First-principles data

perovskite modification of LaScO₃, (001) film at -2% biaxial strain, space group P21/m by PBEsol (remark: not checked against measurements) -> computed bandgap energy 3.92 eV
monoclinic (P21/c) ZrO2 with Ni on 9.38% of the cation sites and compensating vacancies on 4.69% of the O sites, stress-free, one quasi-random Zr29Ni3O61 cell by LDA (remark: not checked against measurements) -> computed bandgap energy (counting any defect levels) 0.15 eV
perovskite-type SrTiO₃ in which tin replaces 4 of the titanium atoms in 8 formula units, one quasi-random cell, stress-free, space group P1 by LDA (remark: not checked against measurements) -> computed bandgap energy 2.76 eV
wurtzite AlN with Sc on 33.3% of the cation sites, (0001) film at 0% biaxial strain, one quasi-random Al32Sc16N48 cell by HSE06 on r2SCAN+rVV10 geometries (remark: this method missed its lab check) -> computed bandgap energy (counting any defect levels) 4.58 eV
wurtzite GaN co-doped with Mg (16.7% of cation sites) and Si (16.7% of cation sites), (0001) film at +2% biaxial strain, one quasi-random Ga32Mg8Si8N48 cell by HSE06 on r2SCAN+rVV10 geometries (remark: this method missed its lab check) -> computed bandgap energy (counting any defect levels) 2.90 eV
rs-GaN with 8.33 cation% Lu, stress-free, one quasi-random Ga44Lu4N48 cell by LDA (remark: the same calculation in HSE06 missed its lab check) -> computed bandgap energy (counting any defect levels) 0.57 eV
antipolar Pbca ZrO₂ co-doped with 3.12% Gd and 3.12% Sc on the cation sublattice and charge-compensated by 1.56% vacancies on the O sublattice, stress-free, one quasi-random Zr30GdScO63 cell by r2SCAN+rVV10 (remark: not checked against measurements; 4f levels left out) -> computed bandgap energy (counting any defect levels) 3.81 eV
rock salt AlN with Cr on 41.7% of the cation sites, stress-free, one quasi-random Al28Cr20N48 cell by HSE06 on r2SCAN+rVV10 geometries (remark: this method missed its lab check; an electronic state is unsure) -> computed bandgap energy (counting any defect levels) 1.98 eV
tetragonal (P42/nmc) Hf0.5Zr0.5O2 with La on 6.25% of the cation sites and F on 3.12% of the anion sites, stress-free, one quasi-random Hf15Zr15La2O62F2 cell by PBEsol (remark: not checked against measurements) -> computed bandgap energy (counting any defect levels) 4.21 eV
4-layer stack of InSe in AbbA BaaB AccA CaaC stacking, sites lettered from the bottom, anions in capitals by optB86b-vdW (remark: not checked against measurements) -> computed bandgap energy 0.69 eV
ZrO₂ + 9.38 at.% Pb (cation basis), orthorhombic Pbca, antipolar, with 4.69% of O sites empty to balance the dopant charge, stress-free, one quasi-random Zr29Pb3O61 cell by LDA (remark: not checked against measurements) -> computed bandgap energy (counting any defect levels) 2.75 eV
h-BN-like Al₀.₇₅Sc₀.₂₅N with 16.7% La substitution on the cation sublattice, layers constrained to be planar, clamped to the wurtzite phase's (0001) plane at -1% biaxial strain, one quasi-random Al28Sc12La8N48 cell by HSE06 on r2SCAN+rVV10 geometries (remark: this method missed its lab check) -> computed bandgap energy (counting any defect levels) 2.89 eV
wurtzite GaN with Sc on 16.7% of the cation sites, (0001) film at 0% biaxial strain, one quasi-random Ga40Sc8N48 cell, lowest unconstrained path found for polarization reversal in 48 formula units by HSE06 on r2SCAN+rVV10 geometries -> computed bandgap energy (at the transition state) 3.28 eV
perovskite KNbO3, (001) film at 0% biaxial strain, space group R3m by DD-PBE0 on r2SCAN+rVV10 geometries (remark: not checked against measurements) -> computed bandgap energy 3.73 eV
t-phase HfO₂ (space group P42/nmc) with 3.12 cation% Lu and 3.12 cation% Ta, stress-free, one quasi-random Hf30LuTaO64 cell by r2SCAN (remark: not checked against measurements; the tetragonal cell has distorted in this method) -> computed bandgap energy (counting any defect levels) 4.40 eV
ZrO₂ in the tetragonal P42/nmc structure with Mg replacing 3.12% of the cations, charge-balanced by vacancies on 1.56% of the O sites, clamped to the polar phase's (111) plane at +2% biaxial strain, in its own lowest orientation, one quasi-random Zr31MgO63 cell by r2SCAN+rVV10 (remark: not checked against measurements; the tetragonal cell is distorted, and is tetragonal only on average) -> computed bandgap energy (counting any defect levels) 4.40 eV